DFT results

Calculations on neutral calcium on the molybdenum site (site 2 of 2) in CaPbMo2O8 (I-4) (24-atom supercell) with DFT (r2SCAN) yield an average outward displacement of the defect's nearest neighbors of 0.451 Å and a displacement d_max of the most displaced host atom of 0.562 Å.

With GFN1-xTB (tight binding), we obtain for S substituting for Se (next to 3 Mo) in TiMoSe4 (P-6m2) (1 in 16) (remark: doubtful: it relaxed to a cell whose proportions differ from the given one's by over 8%) a DOS within ~0.4 eV of EF of 0.588 states/eV per atom.

Calculations on a nanosheet of bismuth bromide (C2/m) (N = 2 layers) with PBE+D3(BJ) yield a cleaving energy of 0.2 J/m2.

With DFT (PBEsol), we obtain for a neutral B vacancy (site 1 of 2) in GaBSb2 (P3m1) (32-atom cell) a DOS within ~0.4 eV of EF of 0.173 states/eV per atom.